Computed values

## Ca2SnO4 in Pbam, neutral v_Ca, at the Ca-rich extreme
r2SCAN results
unrelaxed formation energy: 10.72 eV
change of net moment: 2 μB

## Ni15CuAl4 in P4/mmm, neutral Al vacancy, site 2h at 0.5 0.5 0.2, Al-rich
r2SCAN results
unrelaxed formation energy: 3.62 eV
change of net moment: 1.5 μB

## Y3Al5O12 garnet, neutral v_O, at the O-rich extreme
r2SCAN results
unrelaxed formation energy: 7.13 eV
change of net moment: 0.0 μB

## SiAsSe3 in R-3, neutral v_Si, at the Si-rich extreme
r2SCAN+rVV10 results
unrelaxed formation energy: 4.32 eV
change of net moment: 0.0 μB